Relaxed structures from a DFT study of a free-standing (001) film of 6 cation layers cut from polar orthorhombic (Pca21) Hf0.5Zr0.5O2; polar axis c, Hf and Zr in alternate planes, 1×2 cell, with 2 × (OH⁻ added on the positive face and H⁺ added on the negative face), doped with 1 Ta for Hf and 1 N for O per 53 Å² cell

They can include metastable forms, forms that only their symmetry keeps from distorting, and reference structures, such as a clean host or a free molecule. Many lattices were held, and may come from another functional. Learned potentials proposed many of the starting structures, and made any amorphous part.

A film (4 H, 11 Hf, 1 N, 49 O, 1 Ta and 12 Zr atoms), relaxed in r2SCAN+rVV10:
78
Lattice="5.0381 0 0 -0.0032 10.4978 0 0 0 30.5" pbc="T T F"
H 1.473 1.905 7.018
O 2.097 1.267 7.397
H 3.428 4.81 7.408
O 2.661 4.199 7.454
O 4.661 6.008 8.076
O 0.583 8.633 8.159
O 0.264 3.222 8.307
O 4.358 0.602 8.68
Zr 3.517 2.46 8.691
Hf 1.163 4.928 8.766
Hf 1.149 10.452 8.798
Zr 4.031 7.727 8.868
O 2.335 6.508 9.734
O 2.737 9.203 9.762
O 2.152 1.322 10.01
O 2.659 3.883 10.001
O 0.364 4.651 10.677
O 4.658 7.229 10.683
O 0.415 9.835 10.723
O 4.484 2.108 10.82
Hf 3.678 0.25 11.126
Zr 1.468 8.079 11.147
Hf 3.599 5.383 11.217
Zr 1.276 2.794 11.301
O 2.313 6.618 12.389
O 2.785 9.257 12.374
O 2.289 1.338 12.491
O 2.71 4.023 12.515
O 4.656 0.642 13.085
O 4.641 5.89 13.082
O 0.477 8.501 13.12
O 0.421 3.284 13.211
Zr 3.694 2.415 13.725
Zr 3.735 7.711 13.684
Hf 1.355 10.311 13.704
Hf 1.332 5.089 13.766
O 2.333 6.489 14.945
O 2.322 1.206 15.001
O 2.746 9.128 14.961
O 2.761 3.867 15.051
O 4.671 1.926 15.587
O 0.411 4.603 15.621
O 4.655 7.19 15.562
O 0.37 9.834 15.59
Zr 1.354 2.763 16.25
Hf 3.696 5.416 16.234
Zr 1.342 8.056 16.19
Hf 3.687 0.197 16.269
O 2.337 6.643 17.448
O 2.358 1.411 17.544
O 2.72 9.28 17.511
O 2.795 4.046 17.67
O 0.395 3.264 18.024
O 4.741 6.011 18.009
O 0.378 8.563 18.1
O 4.681 0.727 18.152
Hf 1.322 5.069 18.733
Zr 3.676 7.708 18.667
Hf 1.309 10.319 18.813
Zr 3.726 2.491 18.903
O 2.418 6.452 19.945
O 2.359 1.123 20.018
O 2.704 9.035 20.002
O 5.003 4.412 20.139
O 2.505 3.915 20.46
O 0.26 9.67 20.699
O 4.692 1.82 20.782
O 4.766 6.949 21.013
Hf 3.504 0.048 21.285
Ta 3.684 5.411 21.403
Zr 1.582 7.951 21.387
Zr 0.91 3.089 21.53
O 2.372 6.247 22.45
O 2.557 9.27 22.508
O 4.631 4.23 22.599
N 2.428 1.743 22.686
H 3.113 2.385 23.093
H 2.057 1.223 23.482

A film (4 H, 11 Hf, 1 N, 49 O, 1 Ta and 12 Zr atoms), relaxed in r2SCAN+rVV10:
78
Lattice="5.0381 0 0 -0.0032 10.4978 0 0 0 30.4" pbc="T T F"
H 1.522 1.907 6.989
O 2.149 1.265 7.356
O 2.718 4.192 7.412
H 3.485 4.803 7.366
O 4.718 6.001 8.035
O 0.643 8.625 8.114
O 0.321 3.215 8.263
O 4.416 0.594 8.633
Zr 3.574 2.451 8.647
Hf 1.221 4.92 8.725
Zr 4.091 7.72 8.826
Hf 1.207 10.444 8.755
O 2.393 6.5 9.692
O 2.795 9.194 9.723
O 2.211 1.312 9.968
O 2.717 3.874 9.958
O 0.422 4.64 10.636
O 4.717 7.22 10.64
O 0.471 9.825 10.678
O 4.544 2.096 10.78
Hf 3.735 0.239 11.085
Zr 1.524 8.071 11.107
Hf 3.656 5.375 11.174
Zr 1.338 2.784 11.258
O 2.37 6.61 12.348
O 2.842 9.248 12.339
O 2.347 1.325 12.448
O 2.77 4.013 12.472
O 4.717 0.627 13.044
O 4.698 5.884 13.033
O 0.534 8.495 13.082
O 0.485 3.271 13.168
Zr 3.792 7.703 13.647
Zr 3.758 2.4 13.677
Hf 1.385 5.082 13.72
Hf 1.415 10.298 13.67
O 2.39 6.48 14.902
O 2.805 9.117 14.935
O 2.39 1.194 14.951
O 2.823 3.858 15.007
O 4.733 1.905 15.536
O 4.72 7.182 15.515
O 0.458 4.593 15.56
O 0.438 9.828 15.58
Hf 3.745 0.189 16.237
Zr 1.415 2.754 16.179
Hf 3.74 5.412 16.19
Zr 1.406 8.035 16.171
O 2.405 6.636 17.41
O 2.397 1.395 17.484
O 2.798 9.269 17.493
O 2.818 4.049 17.652
O 0.429 3.243 17.922
O 4.8 6.008 17.931
O 0.447 8.566 18.102
O 4.728 0.737 18.16
Hf 1.299 5.013 18.725
Zr 3.754 7.66 18.66
Hf 1.398 10.345 18.721
Zr 3.792 2.553 18.88
O 2.372 6.449 19.887
O 2.418 1.129 19.964
O 4.837 4.291 19.988
O 2.794 9.037 20.022
O 2.335 3.907 20.463
O 4.796 6.996 20.709
O 0.342 9.721 20.687
O 4.666 1.842 20.798
Hf 3.637 0.067 21.149
Zr 1.525 7.875 21.224
Zr 3.687 5.41 21.396
Ta 0.93 3.032 21.54
O 2.419 6.588 22.448
O 1.924 1.955 22.572
O 4.967 4.266 22.562
N 2.592 9.481 22.702
H 2.019 10.173 23.187
H 3.022 8.892 23.411

A film (4 H, 11 Hf, 1 N, 49 O, 1 Ta and 12 Zr atoms), relaxed in r2SCAN+rVV10:
78
Lattice="5.0381 0 0 -0.0032 10.4978 0 0 0 30.5" pbc="T T F"
H 1.449 1.955 6.979
O 2.078 1.31 7.339
H 3.414 4.847 7.349
O 2.647 4.236 7.395
O 4.646 6.045 8.011
O 0.574 8.666 8.098
O 0.247 3.259 8.228
O 4.344 0.635 8.616
Zr 3.504 2.494 8.63
Hf 1.145 4.96 8.701
Hf 1.137 10.487 8.736
Zr 4.02 7.764 8.805
O 2.319 6.54 9.678
O 2.724 9.237 9.695
O 2.135 1.356 9.95
O 2.638 3.914 9.943
O 0.34 4.677 10.605
O 4.642 7.259 10.62
O 4.471 2.143 10.746
O 0.403 9.866 10.66
Hf 3.665 0.284 11.061
Zr 1.458 8.108 11.081
Zr 1.257 2.828 11.242
Hf 3.581 5.413 11.153
O 2.301 6.647 12.343
O 2.777 9.285 12.306
O 2.277 1.378 12.426
O 2.686 4.061 12.463
O 4.639 0.683 13.01
O 4.638 5.907 13.003
O 0.467 8.522 13.033
O 0.399 3.32 13.16
Zr 3.741 7.72 13.612
Hf 1.331 10.34 13.618
Zr 3.666 2.457 13.671
Hf 1.317 5.111 13.728
O 2.287 1.235 14.936
O 2.343 6.491 14.916
O 2.743 9.142 14.892
O 2.73 3.89 15.012
O 0.346 9.847 15.446
O 4.64 1.958 15.517
O 4.677 7.165 15.455
O 0.387 4.622 15.612
Zr 1.344 8.061 16.083
Hf 3.663 0.2 16.159
Zr 1.318 2.781 16.217
Hf 3.691 5.457 16.233
O 2.309 1.425 17.488
O 2.331 6.709 17.469
O 2.672 9.328 17.497
O 2.765 4.057 17.59
O 0.257 8.582 17.776
O 4.668 0.763 17.922
O 0.345 3.332 18.067
O 4.73 6.06 18.072
Hf 1.364 5.123 18.666
Zr 3.675 7.865 18.713
Hf 1.125 10.211 18.699
Zr 3.67 2.408 18.785
O 2.149 1.008 19.99
O 2.213 8.804 19.998
O 2.66 6.342 20.052
O 4.686 9.443 20.067
O 0.433 4.532 20.335
O 2.802 3.653 20.38
O 4.65 1.596 20.575
Zr 3.277 10.372 21.178
Zr 1.069 2.733 21.309
Hf 3.938 5.058 21.509
O 0.018 6.936 21.504
Ta 1.804 7.44 21.545
O 2.364 9.02 22.46
N 2.517 1.57 22.636
O 4.828 3.631 22.578
O 2.567 6.11 22.611
H 3.282 2.21 22.879
H 2.16 1.215 23.521

A film (4 H, 11 Hf, 1 N, 49 O, 1 Ta and 12 Zr atoms), relaxed in r2SCAN+rVV10:
78
Lattice="5.0381 0 0 -0.0032 10.4978 0 0 0 30.5" pbc="T T F"
H 1.51 1.936 7.022
O 2.141 1.292 7.379
O 2.719 4.212 7.436
H 3.486 4.823 7.39
O 4.717 6.026 8.058
O 0.653 8.638 8.147
O 0.32 3.239 8.284
O 4.415 0.61 8.616
Zr 3.577 2.465 8.667
Hf 1.22 4.944 8.744
Hf 1.202 10.466 8.775
Zr 4.09 7.745 8.85
O 2.391 6.521 9.72
O 2.794 9.217 9.753
O 2.215 1.325 9.993
O 2.715 3.893 9.981
O 0.414 4.661 10.65
O 4.714 7.24 10.663
O 0.46 9.851 10.697
O 4.547 2.1 10.784
Hf 3.723 0.254 11.119
Zr 1.518 8.097 11.134
Hf 3.65 5.398 11.193
Zr 1.333 2.805 11.269
O 2.358 6.631 12.38
O 2.827 9.273 12.366
O 2.341 1.356 12.485
O 2.766 4.036 12.5
O 4.689 5.902 13.048
O 4.698 0.655 13.088
O 0.455 3.306 13.144
O 0.512 8.529 13.096
Zr 3.761 2.432 13.704
Hf 1.367 5.095 13.733
Zr 3.788 7.707 13.684
Hf 1.404 10.325 13.702
O 2.375 6.458 14.949
O 2.771 9.127 14.935
O 2.373 1.278 15.009
O 2.736 3.821 15.022
O 4.711 7.181 15.53
O 4.821 1.957 15.589
O 0.424 4.539 15.568
O 0.415 9.846 15.573
Zr 1.386 8.04 16.187
Zr 3.73 0.192 16.259
Ta 1.439 2.834 16.271
Hf 3.705 5.381 16.264
O 2.214 1.394 17.464
O 2.371 6.669 17.471
O 2.714 9.293 17.482
N 2.717 3.991 17.577
O 0.346 3.252 17.864
O 4.758 6.005 17.982
O 0.351 8.592 18.051
O 4.581 0.748 18.174
Hf 1.337 5.037 18.724
Zr 3.714 7.683 18.717
Hf 1.277 10.361 18.71
Zr 3.683 2.574 18.884
O 2.63 9.092 19.934
O 2.228 1.178 19.981
O 4.91 4.225 20.01
O 2.314 6.472 19.993
O 2.41 3.896 20.398
O 4.728 6.986 20.727
O 0.172 9.663 20.661
O 4.551 1.787 20.836
Hf 3.405 0.069 21.221
Zr 1.451 8.044 21.245
Hf 3.732 5.33 21.272
Zr 0.904 2.971 21.499
O 2.301 6.359 22.527
O 2.481 9.281 22.463
O 2.231 1.619 22.557
O 4.85 4.242 22.562
H 2.05 1.237 23.42
H 2.381 6.473 23.478

A film (4 H, 11 Hf, 1 N, 49 O, 1 Ta and 12 Zr atoms), relaxed in r2SCAN+rVV10:
78
Lattice="5.0381 0 0 -0.0032 10.4978 0 0 0 30.5" pbc="T T F"
H 1.494 1.894 7.011
O 2.124 1.255 7.379
O 2.699 4.183 7.429
H 3.467 4.794 7.385
O 4.694 6 8.06
O 0.635 8.606 8.165
O 0.3 3.211 8.286
O 4.397 0.582 8.622
Zr 3.553 2.438 8.667
Hf 1.201 4.916 8.738
Hf 1.183 10.439 8.783
Zr 4.067 7.717 8.858
O 2.371 6.495 9.722
O 2.776 9.19 9.757
O 2.192 1.301 9.993
O 2.694 3.87 9.975
O 0.393 4.641 10.642
O 4.687 7.218 10.679
O 0.444 9.825 10.712
O 4.519 2.077 10.78
Hf 3.707 0.233 11.128
Zr 1.502 8.062 11.13
Hf 3.635 5.37 11.198
Zr 1.3 2.785 11.263
O 2.339 6.599 12.379
O 2.806 9.24 12.363
O 2.305 1.334 12.482
O 2.732 4.008 12.479
O 4.667 0.615 13.096
O 0.412 3.291 13.133
O 4.66 5.865 13.09
O 0.504 8.491 13.114
Zr 3.698 2.451 13.705
Zr 3.77 7.68 13.663
Hf 1.378 10.303 13.678
Hf 1.381 5.038 13.765
O 2.339 6.483 14.945
O 2.775 9.106 14.935
O 2.36 1.201 15.008
N 2.722 3.784 15.087
O 4.855 1.917 15.546
O 0.412 4.534 15.637
O 4.682 7.159 15.56
O 0.42 9.817 15.591
Zr 3.732 0.167 16.225
Ta 1.418 2.783 16.197
Hf 3.685 5.38 16.208
Zr 1.377 8.024 16.169
O 2.327 1.461 17.471
O 2.343 6.622 17.472
O 2.73 9.283 17.477
O 2.796 4.033 17.682
O 0.425 3.252 17.898
O 4.735 5.977 18.018
O 0.374 8.572 18.094
O 4.647 0.742 18.166
Hf 1.325 5.045 18.727
Zr 3.72 7.657 18.699
Hf 1.327 10.349 18.701
Zr 3.769 2.525 18.904
O 2.668 9.076 19.94
O 2.285 1.151 19.973
O 4.938 4.233 20.031
O 2.319 6.458 20.002
O 2.435 3.884 20.403
O 4.739 6.984 20.749
O 0.215 9.669 20.69
O 4.593 1.784 20.799
Hf 3.442 0.044 21.228
Zr 1.47 8.039 21.249
Hf 3.743 5.329 21.284
Zr 0.933 2.978 21.505
O 2.263 1.613 22.548
O 2.311 6.347 22.539
O 2.517 9.266 22.469
O 4.862 4.225 22.572
H 2.086 1.234 23.415
H 2.391 6.464 23.489

A film (4 H, 11 Hf, 1 N, 49 O, 1 Ta and 12 Zr atoms), relaxed in r2SCAN+rVV10:
78
Lattice="5.0381 0 0 -0.0032 10.4978 0 0 0 30.5" pbc="T T F"
H 1.491 1.894 7.013
O 2.116 1.256 7.391
O 2.679 4.189 7.445
H 3.448 4.799 7.4
O 4.677 5.997 8.074
O 0.606 8.619 8.143
O 0.282 3.213 8.291
O 4.381 0.588 8.667
Zr 3.539 2.446 8.681
Hf 1.182 4.914 8.759
Hf 1.171 10.436 8.79
Zr 4.055 7.72 8.862
O 2.354 6.496 9.745
O 2.758 9.189 9.757
O 2.175 1.306 10.002
O 2.679 3.869 9.989
O 0.38 4.633 10.667
O 4.682 7.218 10.674
O 0.434 9.814 10.711
O 4.511 2.091 10.808
Hf 3.701 0.235 11.121
Zr 1.493 8.066 11.149
Hf 3.62 5.374 11.208
Zr 1.305 2.778 11.291
O 2.324 6.603 12.418
O 2.806 9.243 12.373
O 2.316 1.325 12.484
O 2.729 4.013 12.497
O 4.686 0.628 13.074
O 4.661 5.884 13.051
O 0.49 8.487 13.114
O 0.447 3.28 13.201
Zr 3.729 2.393 13.723
Hf 1.344 5.082 13.735
Zr 3.775 7.69 13.703
Hf 1.385 10.295 13.704
O 2.353 1.192 14.984
O 2.748 3.893 15.009
O 2.375 6.398 15.01
O 2.749 9.085 14.953
O 4.692 1.922 15.572
O 0.286 4.6 15.588
O 4.672 7.159 15.567
O 0.395 9.811 15.59
Zr 1.364 8.036 16.22
Hf 3.717 0.187 16.263
Zr 1.41 2.768 16.258
Ta 3.67 5.352 16.273
O 2.348 1.369 17.511
O 2.427 6.656 17.462
O 2.756 9.268 17.491
N 2.854 4.083 17.573
O 4.795 5.988 17.911
O 0.449 3.227 18.003
O 4.671 0.724 18.136
O 0.419 8.561 18.103
Hf 1.375 5.039 18.723
Zr 3.754 7.683 18.727
Hf 1.348 10.37 18.725
Zr 3.746 2.551 18.882
O 2.287 1.168 20.006
O 2.344 6.482 19.99
O 2.697 9.096 19.952
O 4.967 4.3 20.054
O 2.46 3.9 20.396
O 4.752 7.013 20.721
O 0.228 9.685 20.692
O 4.609 1.808 20.806
Hf 3.458 0.08 21.247
Hf 3.759 5.351 21.286
Zr 1.49 8.064 21.252
Zr 0.935 3.012 21.503
O 2.308 6.374 22.533
O 2.525 9.291 22.477
O 2.276 1.655 22.56
O 4.859 4.247 22.588
H 2.122 1.32 23.448
H 2.362 6.47 23.487

A film (4 H, 11 Hf, 1 N, 49 O, 1 Ta and 12 Zr atoms), relaxed in r2SCAN+rVV10:
78
Lattice="5.0381 0 0 -0.0032 10.4978 0 0 0 31.1" pbc="T T F"
H 2.057 3.773 6.993
H 3.298 4.693 7.591
N 2.51 4.096 7.843
O 2.129 0.949 8.157
O 4.694 6.094 8.628
O 0.529 8.784 8.768
O 0.113 3.268 8.963
Zr 3.365 2.424 9.193
Hf 1.096 4.919 9.351
Ta 1.188 10.471 9.433
O 4.508 0.717 9.531
Zr 4.002 7.731 9.468
O 2.331 6.545 10.314
O 2.722 9.266 10.315
O 2.661 3.901 10.509
O 2.139 1.34 10.636
O 0.382 4.675 11.302
O 4.655 7.257 11.264
O 0.471 9.851 11.396
O 4.449 2.163 11.723
Hf 3.725 0.275 11.769
Hf 3.601 5.383 11.799
Zr 1.485 8.083 11.773
Zr 1.284 2.82 11.938
O 2.343 6.616 12.989
O 2.831 9.24 12.956
O 2.27 1.315 13.096
O 2.72 4.033 13.078
O 4.665 5.881 13.664
O 0.527 8.475 13.728
O 4.64 0.568 13.776
O 0.498 3.282 13.884
Zr 3.741 2.4 14.283
Zr 3.777 7.704 14.292
Hf 1.39 10.299 14.321
Hf 1.365 5.108 14.376
O 2.362 1.213 15.583
O 2.822 3.879 15.618
O 2.381 6.495 15.558
O 2.784 9.124 15.553
O 4.706 1.928 16.172
O 0.466 4.629 16.228
O 4.708 7.189 16.158
O 0.432 9.83 16.232
Hf 3.727 0.2 16.85
Zr 1.393 2.773 16.803
Hf 3.737 5.416 16.841
Zr 1.4 8.044 16.819
O 2.369 1.399 18.115
O 2.387 6.635 18.088
O 2.773 9.273 18.094
O 2.82 4.044 18.248
O 0.417 3.256 18.566
O 4.772 5.999 18.616
O 0.415 8.567 18.728
O 4.681 0.733 18.753
Hf 1.354 5.043 19.335
Zr 3.746 7.68 19.342
Hf 1.363 10.365 19.314
Zr 3.771 2.517 19.505
O 2.285 1.157 20.615
O 2.325 6.469 20.615
O 2.679 9.091 20.567
O 4.971 4.288 20.668
O 2.459 3.888 20.991
O 0.215 9.677 21.33
O 4.605 1.801 21.393
O 4.733 7.008 21.372
Hf 3.449 0.059 21.865
Hf 3.748 5.34 21.903
Zr 1.473 8.054 21.872
Zr 0.937 3 22.108
O 2.52 9.274 23.096
O 2.278 1.648 23.167
O 4.85 4.219 23.195
O 2.294 6.345 23.153
H 2.14 1.337 24.067
H 2.348 6.438 24.107

A film (4 H, 11 Hf, 1 N, 49 O, 1 Ta and 12 Zr atoms), relaxed in r2SCAN+rVV10:
78
Lattice="5.0381 0 0 -0.0032 10.4978 0 0 0 31.1" pbc="T T F"
H 2.036 1.018 7.019
H 3.365 4.815 7.909
N 2.117 0.987 8.03
O 2.589 4.221 7.966
O 4.679 6.091 8.595
O 0.488 8.817 8.732
O 0.128 3.286 8.891
Zr 3.383 2.459 9.164
Hf 1.11 4.925 9.316
Zr 3.985 7.735 9.449
Ta 1.183 10.48 9.397
O 4.507 0.748 9.553
O 2.326 6.546 10.28
O 2.71 9.263 10.285
O 2.64 3.89 10.521
O 2.139 1.338 10.576
O 0.371 4.68 11.249
O 4.651 7.259 11.234
O 0.461 9.843 11.391
Hf 3.727 0.284 11.732
O 4.442 2.181 11.712
Hf 3.6 5.383 11.778
Zr 1.48 8.091 11.754
Zr 1.285 2.824 11.915
O 2.834 9.244 12.926
O 2.344 6.619 12.963
O 2.266 1.316 13.056
O 2.719 4.039 13.063
O 4.669 5.885 13.63
O 0.533 8.474 13.712
O 4.639 0.574 13.752
O 0.5 3.291 13.859
Zr 3.744 2.405 14.253
Zr 3.778 7.709 14.266
Hf 1.391 10.304 14.291
Hf 1.367 5.115 14.355
O 2.364 1.219 15.549
O 2.387 6.502 15.533
O 2.788 9.13 15.524
O 2.827 3.884 15.595
O 4.709 1.935 16.143
O 4.713 7.192 16.13
O 0.47 4.635 16.205
O 0.436 9.836 16.205
Hf 3.731 0.206 16.819
Zr 1.397 2.778 16.777
Hf 3.741 5.421 16.817
Zr 1.404 8.05 16.792
O 2.373 1.404 18.085
O 2.392 6.641 18.061
O 2.779 9.279 18.066
O 2.825 4.049 18.225
O 0.422 3.262 18.54
O 4.777 6.005 18.591
O 4.686 0.738 18.725
O 0.421 8.572 18.7
Hf 1.359 5.048 19.31
Zr 3.752 7.687 19.314
Hf 1.368 10.371 19.286
Zr 3.775 2.521 19.478
O 2.686 9.097 20.54
O 2.292 1.162 20.586
O 4.976 4.293 20.643
O 2.332 6.474 20.589
O 2.464 3.894 20.967
O 4.74 7.014 21.345
O 0.221 9.682 21.302
O 4.612 1.806 21.365
Hf 3.456 0.064 21.837
Zr 1.48 8.059 21.845
Hf 3.754 5.347 21.877
Zr 0.942 3.006 22.083
O 2.285 1.653 23.139
O 2.303 6.354 23.128
O 2.528 9.28 23.068
O 4.857 4.226 23.17
H 2.152 1.346 24.041
H 2.366 6.456 24.081

A film (4 H, 11 Hf, 1 N, 49 O, 1 Ta and 12 Zr atoms), relaxed in r2SCAN+rVV10:
78
Lattice="5.0381 0 0 -0.0032 10.4978 0 0 0 30.8" pbc="T T F"
H 2.831 0.454 7.024
H 1.565 1.501 6.98
N 2.171 0.968 7.6
O 2.614 4.025 7.795
O 4.849 6.093 8.36
O 0.634 8.732 8.522
O 4.531 0.678 8.91
Zr 3.468 2.596 8.904
O 0.285 3.204 8.852
Hf 1.299 4.888 9.005
Zr 4.054 7.647 9.167
Ta 1.134 10.448 9.168
O 2.412 6.538 10.033
O 2.775 9.264 10.049
O 2.176 1.329 10.245
O 2.724 3.916 10.335
O 0.441 4.709 11.043
O 4.699 7.271 10.995
O 0.459 9.892 11.037
O 4.481 2.093 11.271
Hf 3.671 0.268 11.475
Zr 1.517 8.078 11.462
Zr 1.271 2.839 11.578
Hf 3.67 5.385 11.552
O 2.356 6.634 12.701
O 2.804 9.256 12.683
O 2.263 1.329 12.768
O 2.744 4.025 12.823
O 4.669 5.9 13.416
O 0.503 8.505 13.406
O 4.628 0.594 13.453
O 0.463 3.286 13.533
Zr 3.718 2.416 13.999
Zr 3.772 7.721 14.011
Hf 1.366 10.315 14.022
Hf 1.373 5.093 14.072
O 2.346 1.219 15.284
O 2.801 3.878 15.346
O 2.364 6.496 15.268
O 2.766 9.134 15.264
O 4.695 1.932 15.875
O 0.445 4.621 15.921
O 4.69 7.205 15.883
O 0.41 9.835 15.925
Zr 1.376 2.777 16.523
Hf 3.729 5.423 16.548
Zr 1.39 8.05 16.528
Hf 3.712 0.206 16.556
O 2.361 1.405 17.825
O 2.379 6.643 17.799
O 2.762 9.281 17.804
O 2.813 4.053 17.966
O 0.409 3.267 18.28
O 4.767 6.004 18.324
O 0.409 8.576 18.436
O 4.676 0.742 18.458
Hf 1.35 5.054 19.049
Zr 3.74 7.687 19.045
Hf 1.354 10.372 19.029
Zr 3.763 2.525 19.216
O 2.284 1.165 20.325
O 2.327 6.477 20.327
O 2.681 9.099 20.275
O 4.97 4.298 20.383
O 2.459 3.897 20.706
O 0.218 9.688 21.033
O 4.606 1.809 21.101
O 4.735 7.017 21.083
Hf 3.451 0.067 21.572
Hf 3.75 5.35 21.617
Zr 1.475 8.062 21.58
Zr 0.937 3.009 21.82
O 2.522 9.284 22.803
O 2.28 1.655 22.877
O 4.853 4.228 22.909
O 2.297 6.359 22.866
H 2.143 1.344 23.777
H 2.354 6.456 23.82

A film (4 H, 11 Hf, 1 N, 49 O, 1 Ta and 12 Zr atoms), relaxed in r2SCAN+rVV10:
78
Lattice="5.0381 0 0 -0.0032 10.4978 0 0 0 30.6" pbc="T T F"
H 0.644 8.547 6.977
O 2.566 4.34 7.507
H 3.342 4.929 7.459
O 2.133 1.092 7.62
N 0.429 8.971 7.872
O 4.705 6.256 8.288
O 0.086 3.409 8.403
Zr 3.345 2.537 8.642
Ta 1.164 0.036 8.802
Hf 1.106 5.016 8.889
O 4.525 0.898 9.066
Zr 4.103 7.948 9.17
O 2.638 9.357 9.777
O 2.357 6.637 9.877
O 2.669 3.936 10.048
O 2.136 1.389 10.133
O 0.235 9.592 10.555
O 0.411 4.687 10.824
O 4.675 7.214 10.94
Hf 3.707 0.337 11.213
O 4.476 2.196 11.326
Hf 3.628 5.395 11.321
Zr 1.512 8.08 11.325
Zr 1.33 2.848 11.464
O 2.828 9.28 12.424
O 2.368 6.608 12.539
O 2.297 1.312 12.598
O 2.768 4.032 12.608
O 4.703 0.538 13.223
O 4.698 5.859 13.242
O 0.563 8.51 13.227
O 0.568 3.28 13.435
Zr 3.811 2.389 13.767
Zr 3.83 7.697 13.798
Hf 1.422 5.107 13.916
Hf 1.441 10.319 13.861
O 2.447 1.215 15.09
O 2.899 3.874 15.137
O 2.439 6.501 15.088
O 2.846 9.119 15.053
O 4.792 1.905 15.658
O 4.771 7.196 15.665
O 0.545 4.631 15.778
O 0.5 9.83 15.754
Zr 1.463 2.771 16.313
Zr 1.464 8.037 16.339
Hf 3.794 0.199 16.367
Hf 3.803 5.416 16.353
O 2.436 1.395 17.623
O 2.454 6.63 17.607
O 2.839 9.268 17.605
O 2.893 4.041 17.767
O 0.489 3.244 18.083
O 4.839 5.999 18.13
O 0.481 8.563 18.245
O 4.747 0.73 18.265
Hf 1.419 5.037 18.845
Hf 1.429 10.363 18.826
Zr 3.81 7.675 18.859
Zr 3.84 2.517 19.021
O 2.352 1.154 20.126
O 2.39 6.463 20.132
O 2.744 9.088 20.079
O -0.001 4.283 20.181
O 2.527 3.883 20.506
O 0.28 9.673 20.843
O 4.673 1.796 20.907
O 4.798 7.004 20.886
Hf 3.515 0.055 21.377
Hf 3.815 5.335 21.419
Zr 1.538 8.05 21.384
Zr 1.007 2.993 21.62
O 2.585 9.27 22.607
O 2.348 1.641 22.681
O 4.922 4.214 22.708
O 2.366 6.344 22.669
H 2.205 1.325 23.578
H 2.422 6.439 23.623
